Calculated properties

Ni14RhPt (Amm2) was studied in r2SCAN+SOC, where its magnetic anisotropy constant equals 1.00 MJ/m³, its magnetic anisotropy energy equals 0.075 meV per magnetic atom, its magnetic anisotropy field equals 3.3 T, its magnetic hardness parameter equals 1.48 and its bound on the energy product equals 114 kJ/m³.
Within r2SCAN+SOC, CaCr$_2$S$_4$ (calcium chromium sulfide) (Imma) is found to have a magnetic anisotropy constant of 0.0065 MJ/m³ and a magnetic anisotropy energy of 0.0028 meV per magnetic atom.
CaFeCuC (calcium iron copper carbide) (P4/nmm) was studied in r2SCAN+SOC, where its magnetic anisotropy constant equals -0.16 MJ/m³ and its magnetic anisotropy energy equals -0.060 meV per magnetic atom.
Within r2SCAN+SOC, the Hf-Co-Zn compound Hf$_5$Co$_6$Zn (Immm) is found to have a magnetic anisotropy constant of 0.17 MJ/m³ and a magnetic anisotropy energy of 0.032 meV per magnetic atom.
Ca$_5$VO$_6$ (calcium vanadium oxide) (C2/m) was studied in r2SCAN+SOC, where its magnetic anisotropy constant equals 0.0070 MJ/m³ and its magnetic anisotropy energy equals 0.0068 meV per magnetic atom.
the Nb-V-Ga compound NbV$_4$Ga (Cmmm) was studied in r2SCAN+SOC, where its magnetic anisotropy constant equals 0.043 MJ/m³ and its magnetic anisotropy energy equals 0.0059 meV per magnetic atom.
Within r2SCAN+SOC, ScFe$_2$RuC (scandium iron ruthenium carbide) (P4/mmm) is found to have a magnetic anisotropy constant of 0.41 MJ/m³ and a magnetic anisotropy energy of 0.079 meV per magnetic atom.
Within r2SCAN+SOC, GaV$_4$N$_2$S (P$\bar{6}$m2) is found to have a magnetic anisotropy constant of -0.016 MJ/m³ and a magnetic anisotropy energy of -0.0023 meV per magnetic atom.